Calculated properties

asymmetric 61.9° grain boundary (1 -5 5)/(-7 -1 1) (Σ17) in L12 Ni3Si
functional: RPBE
remark: not checked against measurements
grain boundary energy: 0.92 J/m²

amorphous In-Ga-Zn oxide (In:Ga:Zn = 4:2:3), O atom (neighbours Ga at 1.88 Å (which has 4 O), In at 2.05 Å (5 O), In at 2.06 Å (5 O); 2.43 Å from the defect) at an O vacancy (charge 0; the missing O was bonded to 3 In and 1 Zn; nearest metals Zn at 1.8 Å, In at 2.1 Å, In at 2.6 Å, In at 2.7 Å and Ga at 3.1 Å), 1 eV broadening, energy scale calibrated to ZnO's measured peak
functional: LAK with a full core hole on r2SCAN geometries
remark: not checked against measurements; a learned potential made the glass
peak cross-section of the O K-edge absorption (1st of 5 peaks): 0.68 Mb
peak cross-section of the O K-edge absorption (2nd of 5 peaks): 0.86 Mb
peak cross-section of the O K-edge absorption (3rd of 5 peaks): 0.67 Mb
peak cross-section of the O K-edge absorption (4th of 5 peaks): 0.65 Mb
peak cross-section of the O K-edge absorption (5th of 5 peaks): 0.49 Mb

4H-carborundum (P6$_{3}$mc), (Al$_{Si}$–v$_{C}$) defect complex, 4H polytype, charge -2, spin 1/2, on the hexagonal site of Si and the quasi-cubic site of C, about Cs symmetry, nucleus: C with 4 Si at 1.87 to 1.94 Å, 1.94 Å from the atom with the most spin, mean of 2 alike
functional: r2SCAN on HSE06 geometries
net spin on the atom (in its Voronoi cell): 0.075 electrons

(101) face of α-cristobalite (SiO$_{2}$) bearing 4.9 NH$_{2}$ groups per square nanometer, aniline adsorbed, 10 Pa gas pressure, 1.63 nm² cell
functional: transition-state theory on rev-vdW-DF2//r2SCAN+rVV10
remark: not checked against measurements; the slab has a lower form; the surface is metastable, as it has a lower form
log10 of the equilibrium fractional coverage by the intact molecule, ignoring reactions (250 °C): -7.4

an O vacancy holding one H in amorphous InGaZnO4 (cooled at 3 K/ps), charge 0, with H bonded to Zn at 1.65 Å, Zn at 1.95 Å, and 2.69 Å from the nearest O
functional: DFT (r2SCAN)
remark: a learned potential made the glass
Bader charge of H: -0.45 e

clean (100) surface of TiN, reaction MoOCl4 → MoOCl3* + Cl*, simulation cell cross-section 1.16 nm²
functional: rev-vdW-DF2//r2SCAN+rVV10
remark: r2SCAN+rVV10 missed its lab check on barriers; other bonds change too
transition-state energy (relative to the separated reactants): -4.47 eV

the reaction MoOCl2* → MoOCl* + Cl* on Mo/N-terminated β-Mo2N(001)
functional: r2SCAN+rVV10//rev-vdW-DF2
remark: this method puts whole depositions too far uphill
reaction energy (each species adsorbed separately): -0.56 eV

Hf5Pd9P7 (Amm2), r2SCAN structure, axes a < c < b
functional: LAK
ballistic conductance per area (across the (111) plane): 0.166 ×10¹⁵ S/m²

interstitial H near the SiO$_{2}$/Si(111) interface, d = 2.5 Å into Si from interface 2, 2-fold Si coordination for q = +1, 1-fold for q = -1
functional: hybrid DFT (HSE06)
remark: one site in one model; a metastable level; this method missed its lab check
transition level above valence band of amorphous SiO2 (0/-1): 4.26 eV
transition level below conduction band of amorphous SiO2 (0/-1): 3.21 eV

the reaction cyclo[CH2CH2CH2CH2CHCH]* → cyclo[CH2CH2CH2CHCHCH]* + H* on Ru(10-15)
functional: harmonic transition-state theory on RPBE//rev-vdW-DF2
log10 of the forward rate constant in s⁻¹ (200 °C): 12.8
log10 of the forward rate constant in s⁻¹ (300 °C): 12.8
log10 of the forward rate constant in s⁻¹ (400 °C): 12.9
log10 of the backward rate constant in s⁻¹ (300 °C, per site at unit coverages): 7.8
log10 of the reaction probability per collision from the gas (300 °C): 0.0

hydroxylated monoclinic HfO2(-111), with 2.3 terminal OH and 2.3 bridging OH per nm², band of the skeletal bend at Hf bonded to five O (mixed with the Hf-O stretch of O bonded to C and two Hf; the lower in wavenumber of 2 such; 2 modes per cell) at the reacting site after the step O-H* + Hf(OMe)4 → O-Hf(OMe)3* + MeOH, 1.3 nm² cell
functional: DFT (PBEsol)
remark: not checked against measurements; the product may have lower forms; less sure, as it couples to atoms that were held
infrared intensity (per cell, field normal to the surface): 15 km/mol

aqueous-phase H$_{2}$O$_{2}$ oxidation of the Si-H bond in Si(OH)F$_{2}$-H, 3 extra explicit H2O, [etchant] = 1 M, multistep oxidation pathway
functional: ωB97M-V/C-PCM//B3LYP-D4
remark: this method missed its lab check; the change with temperature is unreliable
log10 of the Eyring rate per bond in s⁻¹ (80 °C, 1 mol/L of etchant): -3.2